Crystal	Symmetry	System	Method	Remark	Result
O$_{3}$PdRa$_{2}$	Immm	(100) slab, 7.9 Å thick film	r²SCAN	-	work function Φ 1.8 eV
ilmenite LiNbO$_{3}$	-	Ir atom occupying a Nb lattice site, 1 out of 8	r²SCAN	-	net spin magnetic moment per cell 2 μ_B
AuGa$_{2}$Pd$_{2}$	P4/mbm	Zn atom occupying an Au lattice site, 1 out of 6	BEEF-vdW	doubtful: it includes the strain energy of another functional's geometry	substitutional energy 0.1 eV
Ru$_{8}$Sc$_{2}$TaV$_{5}$	I4/mmm	-	HSE06	doubtful: it includes the strain energy of another functional's geometry	energy relative to the composition-weighted average of ScV$_{3}$Ru$_{4}$ and ScTa$_{3}$Ru$_{4}$ in their P4/mmm forms 6.907 meV per atom
GaInTe$_{3}$	Cmc2$_{1}$	-	r2SCAN+D3(BJ)	-	cell volume per atom 32 Å³/atom
Co$_{4}$FeNi$_{7}$	P$\bar{1}$	-	HSE06	-	calculated bandgap 0.0 eV
AgIn$_{4}$	I4/m	-	N12	-	electronic density of states near the Fermi level (within about 0.2 eV) 0.453 states/eV per atom
Ag$_{3}$Au$_{2}$	R$\bar{3}$m	-	LDA	-	elastic stiffness constant C$_{33}$ 239.7 GPa; elastic stiffness constant C$_{44}$ 34.51 GPa; isotropic Poisson ratio (VRH) 0.398; longitudinal wave speed c$_{L}$ in a polycrystal 3.747 km/s; S-wave velocity of the polycrystalline material 1.540 km/s; Debye temperature from elastic wave velocities 204.3 K